Relaxed structures from a DFT study of P substituting for Si at the coincidence interface of B20 CoSi(001) with O-terminated α-quartz SiO2(0001)

They can include metastable forms and reference structures, such as a clean host or a free molecule. Learned potentials proposed many of the starting structures, and made any amorphous part.

A periodic cell (Co81O84PSi115, net moment 21.8 μB), relaxed in r2SCAN with the first 53 atoms held:
281
Lattice="8.7644 0 0 -4.3822 17.5288 0 0.4487 0.4788 22.386" pbc="T T T"
Si 4.961 2.106 0.055
Si 5.24 7.024 0.192
Co 1.742 8.999 0.379
Si 0.798 11.449 0.407
Si 0.875 2.585 0.453
Si -3.545 15.672 0.505
Si 0.904 15.664 0.513
Co 1.72 0.313 0.612
Co 6.08 4.742 0.554
Co 1.71 4.808 0.555
Si 0.775 6.864 0.585
Co 6.117 9.206 0.722
Co 1.696 13.531 0.729
Co 6.09 0.322 0.773
Co -2.66 13.545 0.801
Si -0.496 4.602 1.247
Si 8.269 0.207 1.279
Si -0.508 8.976 1.32
Si 3.877 13.313 1.329
Si 3.868 0.141 1.441
Co 3.057 2.437 1.383
Si 3.843 4.599 1.356
Co -1.408 6.84 1.446
Co 3.075 6.915 1.446
Si 3.875 9.056 1.356
Co -1.292 11.284 1.366
Si -0.504 13.457 1.439
Co 7.423 2.461 1.516
Co 2.893 11.208 1.535
Co -1.381 15.606 1.588
Co 3.031 15.618 1.562
Si 5.923 9.866 20.24
Si 1.779 1.91 20.289
Si 1.935 6.838 20.293
Si 1.665 12.05 20.29
Si -2.712 14.77 20.303
Si 1.408 17.558 20.334
Si 5.902 5.007 20.362
O 5.599 11.293 20.96
O 2.257 5.487 21.055
O 2.32 0.68 21.152
O 5.605 1.396 21.216
O 0.958 2.953 21.24
O -2.026 13.551 21.185
O 5.63 6.295 21.336
O 5.339 15.816 21.296
O 1.158 16.252 21.252
O 1.503 8 21.426
O 6.083 8.739 21.401
O 1.635 10.843 21.438
O 1.351 13.187 21.415
O 6.093 3.86 21.544
Si -2.283 12.115 22.076
Co 0.817 1.566 2.699
Co 5.183 1.574 2.746
Si 1.701 3.799 2.693
Si 6.034 3.769 2.683
Co 0.806 5.926 2.729
Co 5.172 5.913 2.717
Si 6.026 8.147 2.747
Si 1.686 8.17 2.708
Co 0.769 10.273 2.67
Co 5.175 10.33 2.794
Si -2.737 12.509 2.776
Si 1.655 12.556 2.797
Co 5.147 14.697 2.8
Si -2.722 16.946 2.781
Si 1.691 16.934 2.808
Co 0.789 14.711 2.851
Si -1.338 5.955 3.536
Si -1.369 10.344 3.539
Si 3.04 1.59 3.559
Si 7.44 1.58 3.57
Co -0.424 3.708 3.647
Co 3.933 3.711 3.619
Si 3.042 5.968 3.551
Co -0.439 8.103 3.638
Co 3.928 8.097 3.648
Si 3.034 10.338 3.585
Si -1.362 14.729 3.644
Si 3.035 14.734 3.631
Co -0.455 12.464 3.672
Co 3.91 12.478 3.711
Co -0.432 16.874 3.71
Co 3.945 16.885 3.688
Co 1.725 0.287 4.936
Co 6.129 0.29 4.94
Co 1.738 4.638 4.882
Co 6.129 4.616 4.86
Si 5.237 6.757 4.949
Co 1.716 9.044 4.893
Co 6.089 9.012 4.905
Co -2.675 13.412 4.944
Si 0.875 2.407 4.972
Si 5.238 2.405 4.952
Si 0.857 6.767 4.955
Si 0.83 11.156 4.984
Si 5.242 11.164 4.995
Co 1.725 13.39 4.956
Si -3.549 15.556 5.022
Si 0.849 15.556 5.059
Si 3.849 0.206 5.84
Co 3.017 2.423 5.844
Co 7.366 2.465 5.836
Si -0.506 4.604 5.765
Si 3.873 4.579 5.755
Co -1.393 6.811 5.787
Co 2.996 6.82 5.814
Si -0.548 8.976 5.767
Si 3.853 8.952 5.786
Si -0.516 13.358 5.813
Si 3.858 13.371 5.835
Co -1.406 15.634 5.848
Si 8.235 0.201 5.855
Co -1.392 11.215 5.852
Co 2.941 11.23 5.867
Co 2.975 15.616 5.87
Co 5.225 1.488 7.066
Co 0.755 1.554 7.112
Si 1.705 3.761 7.112
Co 0.828 5.9 7.103
Co 5.19 5.876 7.088
Si 6.046 8.128 7.122
Co 0.815 10.229 7.088
Co 5.131 10.278 7.111
Si 6.078 3.721 7.22
Si 1.687 8.11 7.167
Si -2.739 12.529 7.198
Co 0.803 14.675 7.182
Co 5.146 14.714 7.177
Si -2.723 16.949 7.224
Si 1.677 16.93 7.339
Si 1.644 12.48 7.381
Si -1.403 14.651 7.835
Si 7.368 1.53 8.041
Si 3.213 1.582 8.044
Co -0.403 3.728 7.971
Co 3.927 3.724 7.965
Si 3.026 5.935 7.953
Si 7.458 5.978 7.955
Co -0.461 8.093 7.956
Si 2.991 10.285 7.966
Si -1.266 10.396 8.026
Co 3.903 12.463 8.003
Co -0.544 12.568 8.047
Si 2.957 14.678 7.951
Co 3.897 8.057 8.066
Co 3.907 16.91 8.133
Co -0.492 16.822 8.232
Co 1.727 0.49 9.237
Co 6.121 9.053 9.181
Co 1.702 4.596 9.319
Co 6.174 4.692 9.251
Si 0.817 6.801 9.45
Si 5.314 6.798 9.352
Co 1.737 8.926 9.384
Co -2.745 13.394 9.355
P 0.782 2.459 9.55
Co 0.652 11.122 9.517
Si 5.22 11.119 9.462
Co 1.721 15.987 9.464
Co 5.457 0.917 9.607
Co 1.918 13.37 9.585
Si -2.672 15.771 9.575
Co -0.273 14.542 9.779
Si 4.039 4.717 9.933
Co 4.018 15.033 9.857
Co 7.382 2.618 9.982
Si -0.526 9.106 10.026
Co 2.95 11.072 10.014
Co 3.027 2.494 10.206
Si -0.508 4.756 10.221
Co 2.972 6.693 10.232
Co -1.331 6.992 10.151
Si 4.009 9.041 10.164
Si 3.16 17.585 10.208
Si -1.051 12.37 10.406
Si -0.813 17.624 10.48
Si 4.057 12.908 10.614
Si 1.651 14.765 11.317
Si 5.667 2.201 11.372
Si 1.889 5.165 11.456
Si 1.63 10.042 11.468
O 4.036 8.062 11.583
O 3.817 17.723 11.735
O 0.207 4.984 11.935
O 4.252 2.846 11.99
O 7.109 6.818 12.027
O -1.313 12.085 12.016
O -1.129 17.072 12.021
O 0.174 14.867 12.087
O 4.328 12.811 12.243
O 0.178 9.973 12.283
O 2.617 14.778 12.637
O 6.531 1.949 12.761
O 2.525 4.58 12.837
O 2.52 9.711 12.823
Si -0.693 6.016 12.974
Si 7.86 1.041 13.083
Si 3.64 8.59 13.094
Si -0.564 11.156 13.112
Si -0.473 16.009 13.06
Si 3.637 3.533 13.354
Si 3.668 13.775 13.352
O 0.346 1.955 13.574
O 0.465 6.874 13.7
O 4.902 9.255 13.81
O 0.493 12.076 13.91
O 0.612 16.823 13.923
O 7.356 5.03 14.034
O 3.034 7.398 14.001
O 4.783 14.703 14.014
O 4.788 4.305 14.135
O -1.533 10.403 14.13
O -1.46 15.244 14.066
O 2.907 2.379 14.197
O 3.104 17.576 14.298
O 2.961 12.861 14.467
Si 1.43 2.038 14.789
Si 1.645 7.069 14.782
Si 6.045 9.629 14.874
Si -2.675 14.644 14.938
Si 6.139 4.571 14.984
Si 1.749 17.097 15.035
Si 1.598 12.265 15.074
O 1.494 0.597 15.49
O -2.412 13.131 15.465
O 1.84 5.719 15.628
O 6.567 8.263 15.568
O 6.543 3.201 15.725
O 1.949 10.846 15.742
O 1.244 8.291 15.752
O 2.079 15.727 15.816
O 1.072 3.195 15.858
O 5.621 0.731 16.041
O 5.82 5.746 16.04
O 5.495 10.649 16.001
O 1.033 13.309 16.176
O -2.953 15.562 16.223
Si 5.864 12.098 16.624
Si 1.419 4.554 16.667
Si 6.095 7.195 16.691
Si 1.48 9.604 16.65
Si -3.011 17.09 16.721
Si 5.993 2.117 16.799
Si 1.476 14.692 16.902
O 4.707 7.708 17.336
O 4.508 12.62 17.326
O 0.091 9.999 17.37
O 4.682 2.715 17.515
O 0.076 4.965 17.465
O 4.346 17.274 17.493
O 0.166 15.357 17.555
O 2.674 4.392 17.666
O 2.627 9.319 17.741
O -1.699 11.937 17.706
O -1.713 17.3 17.654
O 7.256 7.062 17.808
O 7.173 1.867 17.865
O 2.622 14.371 17.999
Si 3.809 8.477 18.432
Si -0.638 10.96 18.439
Si 3.774 3.586 18.532
Si 3.776 13.379 18.545
Si -0.678 16.382 18.484
Si 8.159 0.805 18.586
Si -0.538 5.994 18.553
O 0.692 1.556 19.138
O 0.338 17.451 19.137
O 4.732 9.534 19.232
O 0.462 11.85 19.23
O 4.747 4.637 19.319
O 0.664 6.775 19.271
O 4.906 14.191 19.338
O 3.2 7.412 19.46
O -1.428 10.005 19.478
O 3.05 12.281 19.508
O -1.508 15.446 19.495
O 3.047 2.635 19.581
O 7.314 5.175 19.614
O 2.911 17.569 19.719

A periodic cell (Co81O84PSi115, net moment 20.9 μB), relaxed in r2SCAN with the first 53 atoms held:
281
Lattice="8.7644 0 0 -4.3822 17.5288 0 0.4487 0.4788 22.386" pbc="T T T"
Si 4.961 2.106 0.055
Si 5.24 7.024 0.192
Co 1.742 8.999 0.379
Si 0.798 11.449 0.407
Si 0.875 2.585 0.453
Si -3.545 15.672 0.505
Si 0.904 15.664 0.513
Co 1.72 0.313 0.612
Co 6.08 4.742 0.554
Co 1.71 4.808 0.555
Si 0.775 6.864 0.585
Co 6.117 9.206 0.722
Co 1.696 13.531 0.729
Co 6.09 0.322 0.773
Co -2.66 13.545 0.801
Si -0.496 4.602 1.247
Si 8.269 0.207 1.279
Si -0.508 8.976 1.32
Si 3.877 13.313 1.329
Si 3.868 0.141 1.441
Co 3.057 2.437 1.383
Si 3.843 4.599 1.356
Co -1.408 6.84 1.446
Co 3.075 6.915 1.446
Si 3.875 9.056 1.356
Co -1.292 11.284 1.366
Si -0.504 13.457 1.439
Co 7.423 2.461 1.516
Co 2.893 11.208 1.535
Co -1.381 15.606 1.588
Co 3.031 15.618 1.562
Si 5.923 9.866 20.24
Si 1.779 1.91 20.289
Si 1.935 6.838 20.293
Si 1.665 12.05 20.29
Si -2.712 14.77 20.303
Si 1.408 17.558 20.334
Si 5.902 5.007 20.362
O 5.599 11.293 20.96
O 2.257 5.487 21.055
O 2.32 0.68 21.152
O 5.605 1.396 21.216
O 0.958 2.953 21.24
O -2.026 13.551 21.185
O 5.63 6.295 21.336
O 5.339 15.816 21.296
O 1.158 16.252 21.252
O 1.503 8 21.426
O 6.083 8.739 21.401
O 1.635 10.843 21.438
O 1.351 13.187 21.415
O 6.093 3.86 21.544
Si -2.283 12.115 22.076
Co 0.813 1.567 2.699
Co 5.179 1.575 2.748
Si 1.699 3.799 2.693
Si 6.031 3.771 2.683
Co 0.805 5.925 2.73
Co 5.168 5.914 2.715
Si 6.026 8.148 2.746
Si 1.685 8.171 2.706
Co 0.77 10.276 2.667
Co 5.177 10.331 2.79
Si -2.732 12.511 2.773
Si 1.656 12.558 2.795
Co 5.147 14.697 2.802
Si -2.725 16.946 2.781
Si 1.69 16.936 2.814
Co 0.792 14.713 2.856
Si -1.341 5.959 3.535
Si -1.367 10.346 3.536
Si 3.037 1.591 3.56
Si 7.429 1.579 3.572
Co -0.427 3.711 3.641
Co 3.928 3.714 3.621
Si 3.04 5.97 3.553
Co -0.439 8.108 3.632
Co 3.926 8.101 3.645
Si 3.034 10.338 3.582
Si -1.358 14.732 3.644
Si 3.037 14.736 3.633
Co -0.45 12.468 3.673
Co 3.913 12.476 3.699
Co -0.432 16.873 3.717
Co 3.939 16.881 3.689
Co 1.724 0.283 4.929
Co 1.734 4.636 4.886
Co 6.121 4.629 4.855
Si 0.854 6.771 4.948
Si 5.232 6.764 4.946
Co 1.715 9.047 4.891
Co 6.086 9.015 4.903
Co -2.669 13.416 4.94
Co 6.109 0.286 4.957
Si 0.868 2.406 4.97
Si 5.226 2.409 4.955
Si 0.833 11.158 4.981
Si 5.244 11.165 4.987
Co 1.73 13.396 4.959
Si -3.547 15.56 5.022
Si 0.854 15.558 5.077
Si 8.236 0.214 5.83
Co 3.005 2.433 5.846
Co 7.351 2.472 5.803
Si -0.514 4.608 5.755
Si 3.862 4.581 5.764
Co -1.39 6.822 5.785
Co 2.985 6.827 5.812
Si -0.548 8.982 5.76
Si 3.851 8.959 5.782
Co -1.389 11.217 5.84
Si -0.498 13.368 5.814
Si 3.87 13.357 5.808
Si 3.836 0.217 5.851
Co 2.94 11.236 5.864
Co -1.403 15.63 5.855
Co 2.981 15.602 5.921
Co 0.769 1.543 7.106
Co 5.189 1.523 7.087
Si 1.68 3.742 7.145
Co 0.819 5.905 7.096
Co 5.177 5.894 7.078
Si 6.04 8.137 7.117
Co 0.813 10.232 7.089
Co 5.129 10.292 7.107
Si 6.077 3.74 7.212
Si 1.685 8.12 7.167
Si -2.734 12.529 7.186
Co 0.866 14.683 7.231
Co 5.114 14.708 7.182
Si -2.727 16.937 7.239
Si 1.636 16.977 7.326
Si 1.639 12.453 7.395
Si -1.387 14.642 7.822
Si 7.446 5.997 7.947
Si 7.387 1.55 7.963
Co 3.924 3.723 7.975
Co -0.435 3.79 7.962
Si 3.026 5.95 7.951
Co -0.462 8.103 7.954
Si 2.994 10.296 7.962
Si -1.265 10.404 8.023
Co 3.909 12.489 7.992
Co -0.552 12.566 8.015
P 3.004 14.75 7.982
Si 3.13 1.592 8.058
Co 3.887 8.075 8.062
Co 3.878 16.932 8.08
Co -0.518 16.813 8.255
Co 6.119 9.066 9.176
Co 1.691 0.426 9.276
Co 1.699 4.639 9.296
Co 6.155 4.728 9.252
Si 5.297 6.826 9.35
Co -2.721 13.397 9.346
Co 1.734 8.952 9.381
Co 1.804 16.022 9.441
Si 0.686 2.433 9.528
Si 0.809 6.821 9.462
Si 5.225 11.131 9.451
Co 0.662 11.162 9.52
Co 2.026 13.453 9.529
Co 5.46 0.862 9.636
Si -2.507 15.735 9.653
Co 7.158 2.675 9.847
Co -0.237 14.517 9.767
Co 4.12 15.092 9.815
Si 4.024 4.737 9.938
Si -0.527 9.116 10.025
Co 2.955 11.11 10.001
Co -1.338 6.996 10.142
Co 3.021 2.509 10.225
Si -0.511 4.735 10.2
Co 2.958 6.706 10.239
Si 4.003 9.06 10.159
Si 3.276 17.718 10.196
Si -1.059 12.357 10.405
Si -0.837 17.669 10.527
Si 4.092 12.944 10.598
Si 1.684 14.8 11.298
Si 5.711 2.171 11.422
Si 1.881 5.137 11.443
Si 1.626 10.058 11.456
O 4.023 8.077 11.577
O 3.823 17.705 11.772
O 0.192 4.962 11.915
O 4.277 2.85 11.988
O 7.099 6.803 12.016
O -1.324 12.081 12.016
O 0.196 14.88 12.05
O -1.125 17.079 12.062
O 4.343 12.837 12.227
O 0.174 9.971 12.274
O 2.634 14.796 12.627
O 6.491 1.869 12.842
O 2.519 4.563 12.828
O 2.524 9.742 12.809
Si -0.707 5.994 12.959
Si 7.86 1.011 13.121
Si 3.627 8.604 13.089
Si -0.571 11.15 13.109
Si -0.452 15.993 13.063
Si 3.638 3.52 13.347
Si 3.674 13.785 13.345
O 0.331 1.955 13.595
O 0.451 6.848 13.693
O 4.891 9.253 13.815
O 0.485 12.068 13.91
O 0.639 16.781 13.938
O 7.34 5.007 14.016
O 3.01 7.41 13.984
O 4.789 14.7 14.023
O 4.77 4.299 14.15
O -1.539 10.393 14.124
O -1.44 15.203 14.051
O 2.905 2.362 14.181
O 3.14 17.535 14.339
O 2.953 12.86 14.442
Si 1.432 2.037 14.791
Si 1.628 7.069 14.772
Si 6.04 9.623 14.874
Si -2.662 14.633 14.935
Si 6.133 4.558 14.982
Si 1.598 12.26 15.065
Si 1.768 17.073 15.054
O 1.499 0.6 15.5
O -2.411 13.12 15.467
O 1.842 5.731 15.634
O 6.564 8.257 15.565
O 6.54 3.192 15.726
O 1.221 8.298 15.732
O 1.957 10.842 15.734
O 2.094 15.71 15.845
O 1.088 3.202 15.855
O 5.625 0.716 16.044
O 5.83 5.738 16.038
O 5.495 10.642 16.005
O 1.037 13.297 16.176
O -2.927 15.561 16.215
Si 1.48 9.601 16.64
Si 5.862 12.092 16.628
Si 1.429 4.559 16.667
Si 6.1 7.187 16.689
Si -3.003 17.086 16.723
Si 5.995 2.105 16.799
Si 1.474 14.675 16.917
O 4.714 7.696 17.341
O 4.506 12.616 17.327
O 0.097 10.004 17.37
O 4.687 2.703 17.52
O 0.086 4.958 17.472
O 4.355 17.258 17.501
O 0.161 15.342 17.559
O 2.687 4.395 17.661
O 2.631 9.302 17.723
O -1.701 11.934 17.71
O -1.707 17.299 17.657
O 7.265 7.058 17.802
O 7.18 1.855 17.86
O 2.61 14.351 18.022
Si 3.812 8.472 18.429
Si -0.636 10.959 18.44
Si 3.779 3.582 18.531
Si -0.676 16.377 18.485
Si 8.163 0.795 18.586
Si -0.534 5.99 18.553
Si 3.777 13.368 18.553
O 0.694 1.552 19.138
O 0.343 17.446 19.134
O 4.733 9.533 19.228
O 0.463 11.853 19.23
O 4.75 4.634 19.318
O 0.665 6.776 19.271
O 4.907 14.186 19.339
O 3.201 7.413 19.463
O -1.427 10.003 19.48
O 3.057 12.267 19.517
O -1.507 15.446 19.499
O 3.045 2.636 19.58
O 7.314 5.176 19.615
O 2.913 17.567 19.722

A periodic cell (Co81O84PSi115, net moment 21.6 μB), relaxed in r2SCAN with the first 53 atoms held:
281
Lattice="8.7644 0 0 -4.3822 17.5288 0 0.4487 0.4788 22.386" pbc="T T T"
Si 4.961 2.106 0.055
Si 5.24 7.024 0.192
Co 1.742 8.999 0.379
Si 0.798 11.449 0.407
Si 0.875 2.585 0.453
Si -3.545 15.672 0.505
Si 0.904 15.664 0.513
Co 1.72 0.313 0.612
Co 6.08 4.742 0.554
Co 1.71 4.808 0.555
Si 0.775 6.864 0.585
Co 6.117 9.206 0.722
Co 1.696 13.531 0.729
Co 6.09 0.322 0.773
Co -2.66 13.545 0.801
Si -0.496 4.602 1.247
Si 8.269 0.207 1.279
Si -0.508 8.976 1.32
Si 3.877 13.313 1.329
Si 3.868 0.141 1.441
Co 3.057 2.437 1.383
Si 3.843 4.599 1.356
Co -1.408 6.84 1.446
Co 3.075 6.915 1.446
Si 3.875 9.056 1.356
Co -1.292 11.284 1.366
Si -0.504 13.457 1.439
Co 7.423 2.461 1.516
Co 2.893 11.208 1.535
Co -1.381 15.606 1.588
Co 3.031 15.618 1.562
Si 5.923 9.866 20.24
Si 1.779 1.91 20.289
Si 1.935 6.838 20.293
Si 1.665 12.05 20.29
Si -2.712 14.77 20.303
Si 1.408 17.558 20.334
Si 5.902 5.007 20.362
O 5.599 11.293 20.96
O 2.257 5.487 21.055
O 2.32 0.68 21.152
O 5.605 1.396 21.216
O 0.958 2.953 21.24
O -2.026 13.551 21.185
O 5.63 6.295 21.336
O 5.339 15.816 21.296
O 1.158 16.252 21.252
O 1.503 8 21.426
O 6.083 8.739 21.401
O 1.635 10.843 21.438
O 1.351 13.187 21.415
O 6.093 3.86 21.544
Si -2.283 12.115 22.076
Co 0.818 1.569 2.7
Co 5.182 1.576 2.749
Si 1.701 3.801 2.694
Si 6.031 3.77 2.684
Co 0.806 5.928 2.728
Co 5.169 5.913 2.717
Si 6.025 8.148 2.746
Si 1.686 8.173 2.707
Co 0.769 10.276 2.668
Co 5.175 10.332 2.794
Si -2.736 12.511 2.776
Si 1.655 12.557 2.797
Co 5.148 14.697 2.798
Si -2.721 16.947 2.778
Si 1.694 16.937 2.809
Co 0.791 14.712 2.85
Si -1.341 5.959 3.535
Si -1.369 10.348 3.538
Si 3.041 1.589 3.56
Si 7.437 1.583 3.572
Co -0.424 3.712 3.642
Co 3.927 3.705 3.63
Si 3.04 5.968 3.551
Co -0.441 8.11 3.634
Co 3.926 8.102 3.646
Si 3.033 10.342 3.585
Si -1.361 14.729 3.641
Si 3.037 14.737 3.631
Co -0.455 12.467 3.674
Co 3.909 12.48 3.71
Co -0.431 16.874 3.701
Co 3.95 16.889 3.682
Co 1.734 0.292 4.934
Co 6.12 0.287 4.944
Co 1.737 4.638 4.89
Co 6.122 4.621 4.857
Si 0.855 6.775 4.944
Si 5.233 6.762 4.947
Co 1.715 9.05 4.891
Co 6.087 9.017 4.904
Co -2.672 13.413 4.944
Si 0.878 2.412 4.97
Si 5.234 2.403 4.961
Si 0.83 11.163 4.984
Si 5.244 11.171 4.996
Co 1.726 13.394 4.955
Si -3.547 15.555 5.015
Si 0.854 15.56 5.054
Si 3.866 0.195 5.825
Si 8.237 0.206 5.838
Co 7.36 2.467 5.819
Si -0.512 4.612 5.753
Si 3.865 4.579 5.76
Co -1.391 6.824 5.783
Co 2.987 6.826 5.811
Si -0.548 8.986 5.763
Si 3.851 8.961 5.784
Si -0.515 13.366 5.817
Si 3.859 13.377 5.833
Co -1.398 15.63 5.841
Co 3.017 2.406 5.904
Co -1.391 11.226 5.859
Co 2.942 11.239 5.867
Co 2.978 15.624 5.869
Co 0.759 1.547 7.091
Co 5.205 1.5 7.102
Si 1.67 3.771 7.127
Co 0.817 5.915 7.093
Co 5.173 5.887 7.08
Si 6.041 8.138 7.118
Co 0.812 10.24 7.09
Co 5.131 10.291 7.112
Si 6.092 3.742 7.211
Si 1.685 8.127 7.162
Si -2.735 12.543 7.207
Co 0.802 14.688 7.184
Co 5.148 14.72 7.169
Si -2.732 16.93 7.194
Si 1.693 16.934 7.337
Si 1.644 12.493 7.375
Si -1.402 14.679 7.847
Si 7.448 5.998 7.944
Si 2.958 14.686 7.947
Si 7.406 1.534 7.996
Co 3.93 3.707 7.97
Co -0.43 3.782 7.958
Si 3.025 5.957 7.951
Co -0.462 8.103 7.953
Si 2.991 10.299 7.964
Si -1.263 10.41 8.035
Co 3.899 12.479 8.005
P 3.256 1.619 8.06
Co 3.889 8.074 8.06
Co -0.536 12.59 8.064
Co -0.471 16.857 8.202
Co 3.926 16.926 8.165
Co 1.804 0.514 9.175
Co 6.16 4.73 9.245
Co 6.118 9.063 9.179
Co 1.705 4.635 9.291
Si 5.299 6.824 9.348
Co 1.732 8.939 9.377
Co -2.74 13.415 9.364
Si 0.808 6.816 9.46
Co 0.648 11.123 9.518
Si 5.219 11.131 9.46
Co 1.749 16.005 9.481
Si 0.683 2.444 9.555
Co 1.891 13.365 9.588
Si -2.733 15.809 9.554
Co 5.463 0.857 9.653
Co -0.263 14.585 9.784
Co 7.157 2.686 9.857
Si 4.034 4.738 9.938
Co 3.994 14.997 9.862
Si -0.532 9.101 10.031
Co 2.947 11.076 10.015
Co -1.338 6.989 10.142
Co 3.077 2.505 10.183
Si -0.508 4.732 10.203
Co 2.961 6.701 10.236
Si 4.005 9.05 10.162
Si 3.214 17.672 10.221
Si -1.033 12.405 10.411
Si -0.825 17.599 10.518
Si 4.058 12.902 10.633
Si 1.665 14.766 11.327
Si 5.718 2.161 11.431
Si 1.887 5.132 11.44
Si 1.624 10.047 11.467
O 4.02 8.06 11.578
O 3.829 17.698 11.766
O 0.2 4.96 11.915
O 4.277 2.825 11.992
O 7.1 6.795 12.017
O -1.298 12.109 12.018
O 0.179 14.873 12.083
O -1.156 17.055 12.055
O 0.17 9.978 12.281
O 4.314 12.782 12.262
O 2.614 14.761 12.658
O 6.503 1.864 12.848
O 2.525 4.552 12.821
O 2.512 9.71 12.821
Si -0.699 5.992 12.959
Si 7.869 1.001 13.122
Si 3.63 8.586 13.092
Si -0.564 11.164 13.113
Si -0.465 15.999 13.079
Si 3.644 3.512 13.345
Si 3.672 13.762 13.368
O 0.342 1.942 13.594
O 0.461 6.85 13.686
O 4.895 9.248 13.806
O 0.501 12.071 13.916
O 0.631 16.812 13.926
O 7.354 5.006 14.021
O 3.024 7.392 13.995
O 4.803 14.688 14.005
O 4.781 4.296 14.135
O -1.546 10.413 14.121
O -1.435 15.224 14.094
O 2.911 2.363 14.194
O 3.144 17.522 14.335
O 2.966 12.861 14.496
Si 1.438 2.027 14.796
Si 1.634 7.057 14.773
Si 6.04 9.627 14.867
Si -2.668 14.632 14.947
Si 6.138 4.56 14.978
Si 1.764 17.074 15.048
Si 1.601 12.254 15.086
O 1.507 0.586 15.496
O -2.41 13.119 15.475
O 1.836 5.712 15.625
O 6.568 8.264 15.561
O 6.54 3.196 15.728
O 1.228 8.281 15.74
O 1.952 10.829 15.741
O 2.072 15.699 15.828
O 1.084 3.184 15.865
O 5.637 0.716 16.047
O 5.828 5.744 16.027
O 5.487 10.641 16
O 1.027 13.285 16.197
O -2.961 15.552 16.227
Si 1.478 9.587 16.646
Si 5.861 12.086 16.63
Si 1.425 4.547 16.668
Si 6.102 7.19 16.683
Si -3.012 17.081 16.725
Si 5.995 2.108 16.8
Si 1.468 14.671 16.917
O 4.718 7.697 17.34
O 4.507 12.61 17.332
O 0.095 9.989 17.375
O 4.681 2.702 17.515
O 0.083 4.953 17.472
O 4.344 17.271 17.495
O 0.16 15.342 17.564
O 2.684 4.393 17.663
O 2.629 9.296 17.731
O -1.701 11.922 17.709
O -1.716 17.289 17.659
O 7.268 7.057 17.794
O 7.174 1.868 17.871
O 2.616 14.358 18.014
Si 3.815 8.468 18.43
Si -0.634 10.951 18.441
Si 3.778 3.581 18.53
Si -0.677 16.377 18.488
Si 8.159 0.803 18.588
Si -0.534 5.99 18.55
Si 3.777 13.371 18.552
O 0.694 1.554 19.138
O 0.341 17.448 19.134
O 4.735 9.533 19.227
O 0.465 11.848 19.228
O 4.752 4.632 19.316
O 0.667 6.775 19.268
O 4.908 14.19 19.337
O 3.205 7.409 19.465
O -1.424 10 19.485
O 3.055 12.273 19.517
O -1.503 15.445 19.505
O 3.046 2.635 19.581
O 7.314 5.18 19.615
O 2.912 17.569 19.723
